Simulation summary

Within r²SCAN, Ni-site Li in amorphous Ni50Ta50 (sample mean, one value per site) (remark: this method missed its lab check; a learned potential made the glass; some hops end in hardly any well; only 2 sites gave a value; sites were chosen for an easy hop of the host's atom) is found to have a ΔQ relative to Ni self-diffusion (ΔEm − Eb, vacancy mechanism, Eb > 0 for attraction) of -0.14 eV.

Within RPBE on r2SCAN geometries, Ni-site Mg in amorphous Ni50Zr50 (sample mean, one value per site) (remark: the same calculation in r2SCAN missed its lab check; a learned potential made the glass; only 1 site gave a value; sites were chosen for an easy hop of the host's atom) is found to have a ΔQ relative to Ni self-diffusion (ΔEm − Eb, vacancy mechanism, Eb > 0 for attraction) of -0.52 eV.